Calculated properties

Crystal, Symmetry, System, Method, Remark, Result
near-interface H interstitial at coherently strained Al0.25Ga0.75As on GaAs(001), -, "interface 1, 0.1 Å into the GaAs, charge-dependent bonding: 1 As + 1 Ga (q = +1), 1 Ga (q = -1)", HSE06, one site in one model; this method missed its lab check, "Hubbard U of the defect level, U_eff, with q = 0 as the middle charge state -0.84 eV"
4H-SiC, -, "carbon vacancy adjacent to the hydrogen interstitial, hexagonal C site, spin moment 0 μB in charge state +3 and 1 μB in charge state +2, metastable in charge state +3", r²SCAN, "one charge is never the lowest (negative U); other motions may carry the capture; the carrier changes its orbital on the way; one vibration describes it poorly; such barriers missed their lab check, and real ones can be far lower", "Marcus-theory energy barrier to electron capture, initial charge +3 0.86 eV"
beta-Ga2O3, "C2/m, #12", "substitutional beryllium impurity at the gallium site adjacent to the lithium interstitial, charge +1, spin 1/2, on the Ga site with 4 O at a mean 1.84 Å, about Cs symmetry, nucleus: O with 1 Be at 1.56 Å and 2 Ga at 1.83 to 1.94 Å, 2.93 Å from the atom with the most spin, mean of 2 alike", HSE06, -, a_iso(¹⁷O) -3.39 MHz; anisotropic ¹⁷O hyperfine coupling constant b (A∥ = a + 2b) -4.51 MHz; ¹⁷O CQ 5.17 MHz; electric field gradient asymmetry parameter 0.57; net unpaired spin inside the atomic Voronoi polyhedron 0.023 electrons; PAW-sphere s spin population of the atom 0.001 electrons
non-crystalline In–Ga–Zn oxide with [In]:[Ga]:[Zn] = 2:1:2, -, "Zn atom (bonded to 3 O and 1 H; to 4 O without the defect; 1.74 Å from the defect) at an O vacancy with one H 3.2 Å away (charge -1; as H on metal; the missing O was bonded to 1 In, 1 Ga and 2 Zn; the metals nearest to the vacant site are Ga at 1.5 Å, In at 1.9 Å, Zn at 2.2 Å, In at 3.0 Å and In at 3.6 Å)", LAK on r²SCAN geometries, "such values missed their lab check; a learned potential made the glass; metals trap two of the electrons, and in HSE06 such forms are almost never as stable as charge +1", electric quadrupole interaction constant C_Q(⁶⁷Zn) 35.2 MHz
Zr diffusion along the (10-12)[1-210] symmetric tilt grain boundary in hcp Ru, -, -, PBEsol, the same calculation in r2SCAN missed its lab check, "activation energy Q for diffusion parallel to [1-210], incl. any defect formation 3.88 eV; activation energy Q for diffusion parallel to [10-1-1], incl. any defect formation 4.90 eV; change in diffusion activation energy from bulk to boundary (direction of lowest activation energy) -1.14 eV; Qgb − Qv + E_seg (minimum over directions, E_seg < 0 for segregation) -2.19 eV"
Pd2Si, "P-62m, #189", "Ge impurity, rich limits from the elemental reference phases or the onset of spontaneous vacancy formation, neglecting secondary compound phases", r²SCAN, not checked against measurements, "activation energy for interstitial diffusion at equilibrium under Pd-rich conditions, referenced to the most stable site 5.23 eV; activation energy for interstitial diffusion at equilibrium under Si-rich conditions, referenced to the most stable site 3.17 eV"
LaF3 surface with (0001) orientation, -, "reaction La(OH)2* + F* + H2O(g) → La(OH)3* + HF(g) at a top La atom (originally bonded to 9 F), lateral cell area of 1.33 nm²", rev-vdW-DF2//r²SCAN+rVV10, not checked against measurements, reaction energy for uptake of the ligand 0.70 eV
Al3Y, P63/mmc, 0.2 at.% excess Al, r²SCAN + transition-state theory with r²SCAN vibrations, this method missed its lab check on diffusion in compounds; a lower path may exist, "log₁₀(Dc / cm² s⁻¹) for net Y transport at 300 °C (non-tracer) -33.0; log₁₀(Dc / cm² s⁻¹) for net Y transport at 400 °C (non-tracer) -28.3; D0 of Y for net transport (not tracer), ∥ c 0.02 cm²/s"
gaseous Ti(NH2)(NMe2)2, -, name: amidobis(dimethylamido)titanium, binary-encounter-Bethe (BEB) theory on Hartree-Fock orbitals with an ωB97M-V threshold, not checked against measurements, "rate coefficient for ionization by electron impact (Maxwell–Boltzmann distribution, k_BT_e = 2 eV) 9.7e-16 m³/s; rate coefficient for ionization by electron impact (Maxwell–Boltzmann distribution, k_BT_e = 3 eV) 5.7e-15 m³/s"
Aurivillius-phase SrBi2Ta2O9, Cmc21, Ir on Bi's site, r²SCAN with HSE06 band edges, a further charge may be stable, lowest stable charge state -2 e
rutile GeO2, P42/mnm, "Ga on Ge's site, charge 0, spin 1/2, about Cs symmetry, nucleus: O with 3 Ge at 1.86 to 1.92 Å, 2.66 Å from the atom with the most spin, mean of 2 alike", HSE06, -, principal component of A(¹⁷O) with the smallest absolute value 2.25 MHz; ¹⁷O HFC principal value Aii (second largest in magnitude) 2.58 MHz; largest-magnitude principal value of the ¹⁷O hyperfine tensor -9.45 MHz; core spin-polarisation contribution to A_iso(¹⁷O) 2.92 MHz
the reaction ZrF4* + SiI3* → ZrF3* + SiFI3* on Si-terminated ZrSi2(021) (axes c < a < b), -, -, harmonic transition-state theory on RPBE//rev-vdW-DF2, further bonds break past the saddle, "log10 of the site-normalized forward rate constant in s⁻¹ at unit coverages, 200 °C 4.4; log10 of the site-normalized forward rate constant in s⁻¹ at unit coverages, 300 °C 5.9; log10 of the site-normalized forward rate constant in s⁻¹ at unit coverages, 400 °C 7.0; log₁₀(k_−1/s⁻¹), reverse step, per site with θ = 1 for each reacting adsorbate, T = 300 °C 7.7"
C_Ga near the interface of the Si3N4-capped polar faces of GaN, -, "0.5 Å inside GaN from interface 1, Si3N4/GaN on the (0001) Ga face", HSE06, one site in one model; includes a wider rearrangement of the stack; this method missed its lab check, energy of the +1/-1 transition level relative to the valence-band edge of GaN 2.97 eV
F on O's site in amorphous InGaZnO4 of low density (5.53 g/cm³), -, mean over sites, r²SCAN, "a learned potential made the glass; not checked against measurements; some of the neutral vacancies are shallow in r2SCAN, and may ionise in a larger cell", "Fermi level, counted upwards from the conduction band minimum, at which the ion takes two electrons and parts into a neutral O vacancy and a distant ion (charge +1) 0.57 eV"
a-Al2O3 on a-InGaZn4O7, -, added N atom (bonded to 4 Al at 1.78 to 2.14 Å; 5.3 Å into the amorphous Al2O3 from the interface) at an O vacancy with added N (charge -1; 5.3 Å into the amorphous Al2O3 from the interface) in a stack, HSE06, one small model of the interface, q_IAO(N) in the ground state -1.14 e
Si-terminated bare CoSi2(111) surface (outermost trilayer Si-Co-Si), -, "surface Co atom (bonded to 7 Si, and to I of the adsorbate; 0.5 Å below the adsorbate-free surface's top heavy atom) beside reacted HfI4 (split into HfI3 (on Co and Si) and I (on Co and Si)), areal coverage of 0.91 per square nanometer", r²SCAN+rVV10, other products may be lower, minimum Co–Si bond length 2.27 Å; maximum bond distance r_max(Co–Si) 2.36 Å; Co(surface)-I(adsorbate) bond distance 2.66 Å
clean AlSb (110) facet, -, "reaction GaCl3(g) → GaCl2* + Cl* (dissociative adsorption; GaCl2 goes to the Sb atom and Cl to the Al atom) at two bonded surface atoms (bare Al and bare Sb), 1.61 nm² slab cell", transition-state theory on RPBE//r²SCAN+rVV10, r2SCAN+rVV10 missed its lab check on barriers; the saddle may be that of another motion, "log10[k(400 °C)/s⁻¹], starting from the adsorbed state 10.9; log10[k(550 °C)/s⁻¹], starting from the adsorbed state 11.3; log10[k(700 °C)/s⁻¹], starting from the adsorbed state 11.6"
non-crystalline In–Ga–Zn oxide with [In]:[Ga]:[Zn] = 1:4:1, -, "Ga atom (bonded to 5 O at 1.87 to 2.09 Å), pristine, quenched model 8", HSE06 on r²SCAN geometries, such values missed their lab check; a learned potential made the glass, C_Q (e²qQ/h) of ⁷¹Ga -11.7 MHz
gaseous W(CH3CH2O)Cl4, -, -, ωB97M-V//ωB97X-D3(BJ), -, 2S+1 (ground state) 2
the reaction Rh(cod)(Cp)* + O* → Rh(cod)* + cyclo[CH(O)CHCHCHCH]* on Rh(100), -, "cod: 1,5-cyclooctadiene", harmonic transition-state theory on optB88-vdW//rev-vdW-DF2, "the same calculation in rev-vdW-DF2 missed its lab check on barriers; the path may rise further; the barrier may be too low, as DFT didn't follow the whole path; only an estimate, as no saddle converged", "log10 of the site-normalized forward rate constant in s⁻¹ at unit coverages, 200 °C 6.2; log10 of the site-normalized forward rate constant in s⁻¹ at unit coverages, 300 °C 7.3; log10 of the site-normalized forward rate constant in s⁻¹ at unit coverages, 400 °C 8.1; log₁₀(k_−1/s⁻¹), reverse step, per site with θ = 1 for each reacting adsorbate, T = 300 °C -6.5"
ZnS in the cubic F-43m structure with 1.56% of the S atoms replaced by Cl (4.0×10²⁰ cm⁻³), -, "periodic charge-neutral doping, pristine r2SCAN lattice constants, SOC not included", r²SCAN, not checked against measurements, "M_rms·V_cell for dopant scattering of electrons (q = 0.51 Å⁻¹, states 0.81 eV from Ec) 100 eV Å³"
interstitial hydrogen near the Al2O3/Ge(001) heterointerface, -, "2.2 Å into the amorphous Al2O3 from interface 2, the lower (001) face of Ge against Al2O3, bonded to 1 O at charge +1, bonded to 1 O at charge -1", HISS, "one site in one model; a metastable level in HSE06; the H stays a proton, with its electrons on the stack's own atoms; the same calculation in HSE06 missed its lab check", "trap energy ET − EV for the 0/-1 transition, referenced to the Ge valence band 0.39 eV"
α-Al2O3, R-3c, "Si on Al's site next to Zr on Al's site, charge +1, spin 1/2, about C1 symmetry, nucleus: Al with 6 O at 1.84 to 1.98 Å, 3.57 Å from the atom with the most spin", PBEsol on HSE06 geometries, "this charge is never the stable one; the sign means little, as η is near 1", ²⁷Al quadrupolar coupling constant -2.50 MHz
solid Fe(C15H23Si2)2 (C15H23Si2 has SMILES C[Si](C)(C)c1cc([Si](C)(C)C)[c-]2ccccc12), -, "molecular crystal, SG P21/c, 4 f.u./primitive cell", rev-vdW-DF2, -, mass density 1.201 g/cm^3; unit-cell length along the unique axis 10.081 Å